DFT results

Task: estimate the rev-vdW-DF2 result for an ordered monolayer of the sulfonic acid C6H6O3S (R-SO3H → RSO3* + ½ H2, R = phenyl) on bare Cu(111) (4.55 molecules per nm², 2 per cell).
Answer: mean number of bonds to the surface 3 per molecule and mean bond length from the molecule's O to the surface's Cu 2.17 Å